Calculated properties

## tetragonal Mg₂HgZnS₄ in I4̄2m, #121
r2SCAN+rVV10 results
computed direct gap Eg^dir: 2.18 eV

## trigonal CaMgZnAs₂ in P3m1, #156
HSE06 results
computed direct gap Eg^dir: 1.60 eV
computed band gap in the presence of spin-orbit coupling: 1.50 eV

## tetragonal Hg₂PbSiP₄ in I4̄, #82
HSE06 results
computed direct gap Eg^dir: 0.60 eV
density: 6.63 g/cm³
decomposition energy (negative if stable): 110 meV/atom

## olivine-type Lu₂ZnS₄
r2SCAN results
computed direct gap Eg^dir: 2.70 eV
measured: band gap = 3.7 eV (olivine type)

## orthorhombic zinc metasilicate (ZnSiO₃) in Cmme, #67
HSE06 results
computed direct gap Eg^dir: 5.82 eV
density: 3.35 g/cm³
decomposition energy (negative if stable): 32 meV/atom
measured: ZnSiO3 (amorphous): density = 3.86 g/cm³ (glass)

## tetragonal ordered Sr₀.₇₅Ca₀.₂₅O in I4/mmm, #139
HSE06 results
computed direct gap Eg^dir: 4.88 eV

## orthorhombic silicon monoselenide (SiSe) in Pnma, #62
HSE06 results
computed direct gap Eg^dir: 0.74 eV

## orthorhombic CdAlSbTe in Pca2₁, #29
HSE06 results
computed direct gap Eg^dir: 1.84 eV
computed band gap in the presence of spin-orbit coupling: 1.61 eV
density: 5.04 g/cm³
decomposition energy (negative if stable): 15 meV/atom

## orthorhombic palladium phosphide sulfide (PdPS) in Pbcn, #60
r2SCAN+rVV10 results
computed direct gap Eg^dir: 1.21 eV
measured: optical gap = 1.38 eV (single crystal, 298 K, optical transmission)

## orthorhombic PbBi₂S₄ in Pnma, #62
HSE06 results
computed direct gap Eg^dir: 1.64 eV

## LiCdBO3 in P-1
HSE06 results
computed direct gap Eg^dir: 4.26 eV

## Ca3Ga4O9 in Cmm2
HSE06 results
computed direct gap Eg^dir: 4.43 eV

## trigonal In₂Ga₄O₉ in P3̄c1, #165
HSE06 results
computed direct gap Eg^dir: 3.75 eV

## monoclinic NdTa₃O₉ in P2₁/m, #11
HSE06 results
remark: 4f levels left out
computed direct gap Eg^dir: 5.03 eV

## cubic LiMgAs in F4̄3m, #216
HSE06 results
computed direct gap Eg^dir: 2.50 eV

## LaDyIn2O6 in Pmn21
HSE06 results
remark: 4f levels left out
computed direct gap Eg^dir: 4.29 eV

## orthorhombic LiCaBi in Pnma, #62
HSE06 results
computed direct gap Eg^dir: 0.99 eV

## orthorhombic CsEr₂Cu₃Se₅ in Cmcm, #63
HSEsol results
remark: 4f levels left out
computed direct gap Eg^dir: 2.20 eV
computed band gap in the presence of spin-orbit coupling: 1.97 eV

## tetragonal Ga₄GeSb₂Te in I4̄2m, #121
HSE06 results
computed direct gap Eg^dir: 0.91 eV

## RaTi2O5 in Pnma
r2SCANh results
computed direct gap Eg^dir: 4.47 eV
computed band gap in the presence of spin-orbit coupling: 4.19 eV
density: 5.92 g/cm³
decomposition energy (negative if stable): -10 meV/atom

## anti-K2NiF4-type Sr₄P₂O
HSE06 results
computed direct gap Eg^dir: 1.98 eV

## tetragonal ordered Ge₀.₅Si₀.₅O₂ in I4̄, #82
HSE06 results
computed direct gap Eg^dir: 6.87 eV

## tetragonal K₅CoO₂Se in P4/mmm, #123
HSE06 results
computed direct gap Eg^dir: 2.31 eV

## orthorhombic LiBaYTe₃ in Cmcm, #63
HSE06 results
computed direct gap Eg^dir: 1.80 eV

## tetragonal BeCdGe₂As₄ in I4̄2m, #121
HSE06 results
computed direct gap Eg^dir: 0.36 eV

## trigonal Cu₂InGaO₄ in P3̄m1, #164
HSE06 results
computed direct gap Eg^dir: 3.02 eV

## mullite-type Bi₂Ga₂Al₂O₉
HSE06 results
computed direct gap Eg^dir: 4.16 eV
density: 6.73 g/cm³
decomposition energy (negative if stable): -6 meV/atom

## tetragonal In₂GeS in I4̄2d, #122
HSE06+D3 results
computed direct gap Eg^dir: 0.81 eV
density: 5.19 g/cm³
decomposition energy (negative if stable): 74 meV/atom

## monoclinic sodium hexatitanate (Na₂Ti₆O₁₃) in C2/m, #12
r2SCANh results
computed direct gap Eg^dir: 4.38 eV
density: 3.54 g/cm³
decomposition energy (negative if stable): -1 meV/atom
measured: band gap = 3.5 eV (powder)

## KAlSb4 in Pnma
HSE06 results
computed direct gap Eg^dir: 0.73 eV

## orthorhombic rubidium metatitanate (Rb₂TiO₃) in Cmce, #64
HSE06 results
computed direct gap Eg^dir: 5.57 eV
computed band gap in the presence of spin-orbit coupling: 5.54 eV
density: 3.64 g/cm³
decomposition energy (negative if stable): -37 meV/atom

## triclinic SrCaYBiO₆ in P1̄, #2
HSE06 results
computed direct gap Eg^dir: 4.00 eV